Computed values

lone Cu adatom on stepped Rh(111) at the B step (triangular microfacet) by transition-state theory on RPBE with PBEsol's prefactor (remark: the same calculation in r2SCAN+rVV10 missed its lab check on barriers) → intralayer hop rate per path on the terrace, 25 °C 2.9e+10 s⁻¹, intralayer hop rate per path on the terrace, 100 °C 6.7e+10 s⁻¹